Computed values

rhombohedral FeNiF6 (R-3, rhombohedral) (P = 8 GPa) was studied in DFT (r2SCAN), where its density of states within about 0.2 eV of the Fermi level equals 0.237 states/eV per atom, its spin polarisation near the Fermi level equals 100 % and its largest spin moment on one atom equals 3.973 μB.

hexagonal Sc2SnO (P63/mmc, hexagonal) was studied in MS2, where its density of states within about 0.2 eV of the Fermi level equals 0.443 states/eV per atom.

D022 niobium trialuminide was studied in LAK, where its density of states within about 0.2 eV of the Fermi level equals 0.137 states/eV per atom.

Within DFT (r2SCAN), orthorhombic SrMg2Pd (Cmcm, orthorhombic) (remark: doubtful: the k-mesh, or the interpolation on it, may be too coarse) is found to have a density of states within about 0.2 eV of the Fermi level of 0.599 states/eV per atom.

tetragonal Nb3Ru4Ni (I4/mmm, tetragonal) was studied in DFT (r2SCAN), where its density of states within about 0.2 eV of the Fermi level equals 0.766 states/eV per atom, its spin polarisation near the Fermi level equals -70.47 % and its largest spin moment on one atom equals 0.443 μB.

Within DFT (r2SCAN), tetragonal YPdAl5 (P4/mmm, tetragonal) (+1% [100] uniaxial strain) is found to have a density of states within about 0.2 eV of the Fermi level of 0.288 states/eV per atom, an energy relative to the unstrained cell of 1.030 meV/atom and a uniaxial stress, positive in tension of 1.805 GPa.

tetragonal Sr2HfNiO6 (P4/mmm, tetragonal) was studied in DFT (r2SCAN) (remark: doubtful: the average over energy may be far from the value at the Fermi level itself, and can even change the other way), where its density of states within about 0.2 eV of the Fermi level equals 0.398 states/eV per atom.

monoclinic TaPt2Se3Te3 (Cm, monoclinic) (P = 8 GPa) was studied in TM, where its density of states within about 0.2 eV of the Fermi level equals 0.484 states/eV per atom.

orthorhombic FeMoB2 (Amm2, orthorhombic) was studied in mBEEF, where its density of states within about 0.2 eV of the Fermi level equals 0.417 states/eV per atom, its mean Fermi velocity equals 4.084 10⁵ m/s, its spin polarisation near the Fermi level equals -12.53 % and its largest spin moment on one atom equals 2.120 μB.

rhombohedral Pd2CuSn4 (R-3m, rhombohedral) (+3% biaxial (11-20) strain at constant perpendicular cell length) was studied in DFT (PBEsol), where its density of states within about 0.2 eV of the Fermi level equals 0.401 states/eV per atom, its energy relative to the unstrained cell equals 22.39 meV/atom and its mean in-plane stress, positive in tension equals 5.371 GPa.

Within vdW-DF-cx, Fe6NO (R-3) is found to have a density of states within about 0.2 eV of the Fermi level of 0.979 states/eV per atom, a spin polarisation near the Fermi level of -33.49 % and a largest spin moment on one atom of 1.969 μB.

Within hybrid DFT (HSE06), rhombohedral TiPtNi2Al4 (R3m, rhombohedral) is found to have a density of states within about 0.2 eV of the Fermi level of 0.454 states/eV per atom.